Calculated properties

r2SCAN meta-GGA predicts that a free-standing 1.11 nm thick (111) film of Ir (Fm-3m) (5 atomic layers, with 7.8 Cl atoms/nm² adsorbed in an ordered layer on the top face, 300 K, current along [1-21]) (remark: not checked against measurements; the adsorbed atoms are so close that they probably repel and overlap; for the clean film: its moments are unsure) has a G_bal/G_bal,clean along the same crystal direction of 0.868.